{"formula": "GaF3(01-12) at its sixfold site", "case": "reaction GaCl* + 2 F* → Ga vacancy + GaF2Cl(g) at a top Ga atom (originally bonded to 6 F), 2.01 nm² cell", "xc": "ωB97M-V//r2SCAN+rVV10", "remark": "not checked against measurements", "desorption energy (E_des) of the etch product [eV]": 4.22}
{"formula": "gas-phase reaction TiI4 + HCl → TiClI3 + HI", "xc": "PBE0-D3(BJ)//ωB97X-D3(BJ)", "remark": "the same calculation in ωB97M-V missed its lab check on activation energies", "activation enthalpy ΔH‡ at 298 K for the singlet pathway from isolated reactants [kJ mol⁻¹]": 41.3}
{"formula": "amorphous SiO2 with 4.1 F per nm²", "case": "ligand transfer F* + HCl → Cl* + HF, which hands Cl to a top Si atom (originally bonded to 3 O and 1 F), 1.45 nm² cell", "xc": "r2SCAN+rVV10", "remark": "one patch of a glass that a learned potential made", "equilibrium length of the newly formed Cl-Si bond in the optimized product structure [Å]": 2.01}
{"formula": "Si₂N dangling-bond center near the Si(001)–Si2N2O interface after H addition", "case": "in the amorphous Si2N2O, 0.4 Å away from interface 1", "xc": "r2SCAN", "remark": "one site in one model; a lower structure may be missing; not checked against measurements", "detachment energy of hydrogen as a free atom, with the charge state staying at +1 [eV]": 2.05, "binding energy relative to an isolated H atom with the Fermi level at the Si valence band maximum (positive = bound) [eV]": 2.70}
{"formula": "bis(1-dimethylamino-2-propoxo)nickel adsorbed on bare Cu(111)", "case": "molecularly adsorbed at 0.67 per nm²", "xc": "rev-vdW-DF2", "remark": "partly dissociated, with a bond stretched by over 18%", "d_min(Ni_ads-Cu_surf) [Å]": 2.43}
{"formula": "orthorhombic Pca2_1 HfO2 with La and Sc on 3.12% and 3.12% of the cation sites and compensating V_O on 1.56% of the O sites", "case": "zero external stress, one Hf30LaScO63 SQS supercell, one domain, index 1 for the long axis and 3 for the polar axis, pointing along P relative to fluorite", "xc": "HSE06", "remark": "not checked against measurements", "d33 [pm/V]": -1.7, "d31 [pm/V]": -3.6, "d32 [pm/V]": -2.1, "d15 [pm/V]": -3.9, "d24 [pm/V]": 4.9, "d33,f (clamped film, along c) [pm/V]": -3.36}
{"formula": "a-Al2O3 on a-InGa3Zn2O8", "case": "O atom (bonded to 2 Al at 1.70 to 1.81 Å with an angle of 156°; 4.7 Å from the defect's centre; 3.7 Å into the amorphous Al2O3 from the interface) at an O vacancy (charge 0; 5.2 Å into the amorphous Al2O3 from the interface) in a stack", "xc": "HSE06", "remark": "one small model of the interface", "ground-state intrinsic atomic orbital (IAO) charge on the oxygen atom [e]": -0.94}
{"formula": "loss of one Cl atom from adsorbed AlHCl to the W(110) surface, leaving AlH* and Cl*", "xc": "optB88-vdW//rev-vdW-DF2", "remark": "this method puts whole depositions too far uphill", "reaction energy relative to isolated adsorbed species, without coadsorbate interactions [eV]": 0.11}
{"formula": "Sr4Ti3O10 in the Ruddlesden-Popper structure", "case": "(001) film at -3% biaxial strain, space group Cmce", "xc": "DD-PBE0 on r2SCAN+rVV10 geometries", "remark": "not checked against measurements; the Ruddlesden-Popper cell can't hold tilts that may lower it", "computed band gap [eV]": 3.83}
{"formula": "Si", "sg": "Fd-3m", "case": "cleavage through a sheet of Sb on Si sites in the (111) plane, 1.95 Sb per nm² or 1 per 4 primitive cells of the plane, neutral cell, cut between atomic planes 2.36 Å apart, with Sb on the relaxed surface after cleaving", "xc": "r2SCAN", "Bader charge on Sb [e]": -0.08, "minimum Sb-Si distance [Å]": 2.579, "signed perpendicular distance Δz of Sb above the outermost atom of the host [Å]": 0.62, "local magnetic moment on Sb [μ_B]": 0.01}
{"formula": "gaseous Mn(iPr-amd)", "case": "name: (N,N'-diisopropylacetamidinato)manganese", "xc": "B2GP-PLYP-D3(BJ)//ωB97X-D3(BJ)", "remark": "not checked against measurements", "vertical IP [eV]": 5.99, "IP_ad [eV]": 5.78, "EA_vert [eV]": 0.10, "adiabatic electron affinity [eV]": 0.28, "vertical electron detachment energy of the anion [eV]": 0.35}
{"formula": "Ge dangling bond (backed by three Ge) with added H near the interface of GeO2 on Ge(001) (model 2)", "case": "located in Ge, interface 1 at a distance of 2.3 Å", "xc": "HSE06", "remark": "one site in one model; shallow levels aren't counted; a lower structure may be missing", "single stable charge state over the full range of EF in the Ge gap [e]": 0.00}
{"formula": "reaction Al(CH3)(Cp)* → Al(CH3)* + (Cp)* on Al/Rh-terminated RhAl(110)", "xc": "rev-vdW-DF2", "remark": "this method missed its lab check", "forward activation barrier from the adsorbed reactant [eV]": 0.27}
{"formula": "Ru(10-15): cyclo[C(CC)CHCHCHCHCH]* → cyclo[C(CC)CCHCHCHCH]* + H*", "xc": "RPBE//rev-vdW-DF2", "forward activation barrier from the adsorbed reactant [eV]": 0.82}
{"formula": "free-standing (0001) film of 6 cation layers cut from hexagonal (P-3m1) La2O3", "case": "indexing cell: 3.9 × 3.9 × 6.1 Å, adsorbates: none", "xc": "LDA on r2SCAN+rVV10 geometries", "remark": "not checked against measurements", "surface energy per unit area (mean of both faces) [J/m2]": 0.96, "energy relative to the bulk hexagonal (P-3m1) phase [meV per cation]": 267.5, "absolute vacuum-level difference between the two surfaces [eV]": 0.00}
{"formula": "interstitial C atom at the 48.9° asymmetric Σ51 grain boundary (1 -4 0)/(-10 -2 7) of bcc Mo", "case": "MLIP stability rank 3/123 (rank 1 most stable), solute coverage 0.81 atoms/nm²", "xc": "RPBE", "remark": "not checked against measurements", "segregation energy relative to the most stable bulk Mo site (negative = bound) [eV]": -2.13}
{"formula": "aqueous cleavage of the B-O bond of B(OH)2-OSi(OH)3 (a cluster model of borosilicate glass) by water (helped by acetic acid)", "case": "3 additional explicit H₂O, etchant at 1 mol L⁻¹, associative reaction path", "xc": "ωB97M-V/SMD//B3LYP-D4", "remark": "this method missed its lab check", "E_elec(PC) rel. to isolated reactants [kJ mol⁻¹]": -63.3}
{"formula": "ferroelectric orthorhombic hafnium oxide", "case": "interstitial H atom next to an O monovacancy, minimum-energy configuration at every charge state", "xc": "HSE06", "remark": "not checked against measurements", "relaxation volume of the defect with charge -1, electron chemical potential at the VBM [Å^3]": 1.0, "Ω_rel for q = -1 with EF at the conduction-band minimum [Å^3]": -0.4, "dΔE_f/dε for (001) in-plane biaxial strain (positive in tension), q = -1, εF = 0 at the VBM [meV/%]": -8, "strain derivative of the defect formation energy under uniaxial tension along [100], charge state -1, Fermi level at the VBM [meV/%]": 20}
{"formula": "GaAs", "sg": "F-43m", "case": "C on As's site at the extrinsic stacking fault on (111), charge -1, relative to its site in the bulk on the polar fault's lower-energy side", "xc": "HSE06 on r2SCAN geometries (VASP)", "remark": "not checked against measurements; uncertain by about 0.005 eV from the potential step across the fault", "segregation energy in a cubic-stacked layer 1.2 Å from the fault centre towards the cation face [eV]": 0.021, "relative defect energy ΔE at a hexagonal (h) site 2.0 Å from the fault mid-plane towards the anion-polar face [eV]": 0.037, "relative energy of the site in a cubic-stacked layer 5.3 Å from the fault centre towards the anion-terminated face [eV]": 0.016}
{"formula": "wurtzite GaN with Si on 18.8% of the cation sites and compensating vacancies on 6.25% of the cation sites", "case": "stress-free, one quasi-random Ga36Si9N48 cell, uniform polarization reversal through the layered hexagonal structure", "xc": "r2SCAN+rVV10", "cell volume per cation at the saddle point [Å^3]": 21.19, "c/a ratio in the transition-state geometry": 1.450, "computed band gap (at the transition state) [eV]": 2.03}
{"formula": "NH3 on β-Si3N4(0001) with surface coverages of 6.0 NH2/nm² and 6.0 NH/nm²", "case": "molecularly adsorbed at 0.67 per nm²", "xc": "HSE06-D3//r2SCAN+rVV10", "remark": "not checked against measurements", "adsorption energy, defined as E(adsorbate/surface) − E(surface) − E(free adsorbate) [eV]": -0.29}
{"formula": "near-interface N dangling bond back-bonded to three Ga for Si3N4 on polar GaN faces", "case": "0.8 Å into the GaN from interface 2, the N face, (000-1), of GaN against Si3N4, total charge +1, reaction: N-H + H on an anion → bare N + H2", "xc": "HISS", "remark": "one path at one site in one model; the end was held apart, and is no minimum; a lower spin state wasn't relaxed; not checked against measurements", "ΔE = E_final − E_initial [eV]": 5.84}
{"formula": "hafnium nitride (HfN)", "sg": "Fm-3m, cubic", "case": "vacancy-assisted Pt migration, replacing nitrogen, with a nitrogen-site vacancy as its partner", "xc": "r2SCAN", "Bader charge on Pt at the saddle point [e]": -1.71, "local magnetic moment on Pt in the transition state [μ_B]": 0.0, "relaxation volume at the saddle point [Å^3]": 20.8, "shortest Pt-Hf interatomic distance at the saddle point [Å]": 2.28, "shortest Pt-N interatomic distance at the saddle point [Å]": 2.59}
{"formula": "the gas-phase reaction SiCl3CH2CHCH2 → CH2CHCH2Cl + SiCl2", "xc": "r2SCAN-D4//PBE0-D3(BJ)", "remark": "not checked against measurements", "reaction enthalpy ΔrH at T = 298 K [kJ mol⁻¹]": 322.3}
{"formula": "InP(100)-(2×2), ending in P dimers with one H each", "case": "etch step *In + *PH + HF(g) + NH3(g) → *In-F + *PH-H + NH3(g) (HF splitting its H-F bond over In and PH, with NH3 as the proton's relay), periodic surface cell, 1.39 nm² in area", "xc": "transition-state theory on HSE06-D3(BJ)//r2SCAN+rVV10", "remark": "not checked against measurements", "log10 of the rate constant (s⁻¹) from the adsorbed state at 25 °C": -2.4, "log10 of the rate constant (s⁻¹) from the adsorbed state at 250 °C": 3.9, "log10 of the rate constant (s⁻¹) from the adsorbed state at 600 °C": 7.3}
{"formula": "single W atom on free-standing ML 1H-WS2 with a pair of nearest-neighbour vacant S columns", "xc": "rev-vdW-DF2 on r2SCAN+rVV10 geometries", "remark": "the same calculation in r2SCAN+rVV10 missed its lab check", "Eb at the lowest-energy site, relative to the free atom (positive = bound) [eV]": 6.21, "saddle-point energy for passing through, measured from the free-atom limit [eV]": -4.00, "energy of the lowest-energy site referenced to the adatom on the pristine sheet [eV]": -4.58, "energy at the through-sheet saddle point with respect to an adatom on the defect-free sheet [eV]": -2.38}
{"formula": "GeCl⁻ formation by electron attachment to gas-phase GeClBr with loss of a neutral bromine atom", "xc": "CCSD(T)//ωB97X-D3(BJ)", "remark": "not checked against measurements", "reaction threshold energy from thermochemistry at 0 K [eV]": 2.11}
{"formula": "amorphous Ga2O3", "case": "Ga atom (neighbours O at 1.85, 1.85 and 1.87 Å; H at 1.59 Å; nearest metal Ga at 2.98 Å; 1.59 Å from the defect) at an O vacancy holding two H (charge +1; as one H on metal and a hydroxyl; the missing O was bonded to 3 Ga; nearest metals Ga at 1.9 Å, Ga at 1.9 Å, Ga at 2.5 Å, Ga at 3.3 Å and Ga at 3.5 Å)", "xc": "HSE06 on r2SCAN geometries", "remark": "not checked against measurements; a learned potential made the glass; this method's Ga and In couplings were 30 to 70% too small in two measured radicals; the isotropic part lacks core polarization; this form is never the stable one in HSE06", "isotropic component of the ⁶⁹Ga hyperfine coupling tensor [MHz]": 113, "⁶⁹Ga principal hyperfine coupling (smallest in magnitude) [MHz]": 109, "intermediate-magnitude ⁶⁹Ga A-tensor principal component [MHz]": 109, "⁶⁹Ga hyperfine principal value (largest in magnitude) [MHz]": 120}
{"formula": "capture of a free electron by vapor-phase BH2(NH2) with dissociation to BH2⁻ + NH2", "xc": "B2GP-PLYP-D3(BJ)//ωB97X-D3(BJ)", "remark": "not checked against measurements; a ground state's spin is unsure", "reaction threshold energy from thermochemistry at 0 K [eV]": 5.82}
{"formula": "solution-phase process HF + [SiH2(OH)(BH3)]⁻ → SiH2F(OH) + [BH4]⁻ (solvent: water)", "case": "in pure water, 1 M undissociated molecules, continuum solvation only", "xc": "PBE0-D3(BJ)/SMD//B3LYP-D4", "remark": "ωB97M-V favors borates' fluorination far too much, to judge by measurements; the continuum hydrates HF too weakly; continuum solvation is poor at so high a charge", "ΔG at 25 °C [kJ mol⁻¹]": -119.8}
{"formula": "amorphous InGaZnO4", "case": "In atom (bonded to 5 O; to 6 O without the defect; 2.42 Å from the defect) at an O vacancy holding two H (charge 0; as two H on metals; the missing O was bonded to 3 In and 1 Zn; nearest metals In at 2.1 Å, In at 2.3 Å, Zn at 2.3 Å, In at 2.4 Å and Zn at 2.9 Å)", "xc": "r2SCAN", "remark": "such values missed their lab check, which had only other elements; a learned potential made the glass; includes a lasting rearrangement of the glass", "¹¹⁵In quadrupolar coupling constant C_Q [MHz]": -163, "quadrupolar asymmetry": 0.58}
{"formula": "gas-phase dissociative ionization e⁻ + HfCl3(acac) → HfCl3 + acac⁺ (rearranged) + 2 e⁻", "case": "acac: acetylacetonato", "xc": "B2GP-PLYP-D3(BJ)//ωB97X-D3(BJ)", "remark": "not checked against measurements", "reaction threshold energy from thermochemistry at 0 K [eV]": 14.11}